Computed values

Within hybrid DFT (HSE06), monoclinic Se5S (C2, monoclinic) is found to have a computed Eg of 2.09 eV.

Within vdW-DF3-opt2, 1T-NbTe2 is found to have a total magnetic moment per atom of 0.00 μ_B/atom.